DFT results

r²SCAN+rVV10 predicts that the etch step (*O)3SiF + CHF3(g) → (*O)2SiF2 + *OCHF2 (CHF3 breaking the Si-O back bond) on hydroxylated α-cristobalite SiO2(101) (4.9 OH/nm², single silanols) (simulation box with 1.63 nm² in-plane area) has an equilibrium length of the product's new Si-F bond of 1.56 angstrom and an equilibrium length of the product's new O-C bond of 1.38 angstrom.